DFT results

Co2Mo2TiSi3 in Cmcm / DFT (PBE) / lattice constant a: 3.511 angstrom / unit-cell parameter b: 9.960 angstrom / length of lattice vector c: 12.16 angstrom / density: 6.901 g cm⁻³ / mean nearest-neighbour distance: 2.349 angstrom / shortest center-to-vertex distance in the Mo coordination polyhedron: 2.559 angstrom